Simulation summary

Crystal, Space group, System, Theory, DOS near EF (about ±0.4 eV) [states/eV per atom]
InSnBi, F-43m, "Tl substituting for In, 1 in 8", SG4, 0.406